Computed values

Task: estimate the r2SCAN+D4 result for monoclinic BiSb2Se2 [C2/m] (NSP calculation).
Answer: enthalpy of formation -0.18 eV atom⁻¹

Task: estimate the HSEsol result for triclinic Sn8Pb7AgTe16 [P1].
Answer: calculated VBM–CBM gap 0.00 eV

Task: estimate the r2SCAN meta-GGA result for cubic ZnSc3O [Pm-3m].
Answer: calculated density 4.37 g cm⁻³, decomposition energy (negative if stable) -53 meV per atom, cohesive energy per atom 4.80 eV atom⁻¹ and DOS(E_F) 0.42 per eV per atom

Q: What does r2SCAN meta-GGA give for the (10-2) surface plane of monoclinic SnGeO4 [P21/c]?
A: The E_surf is 1.46 J m-2.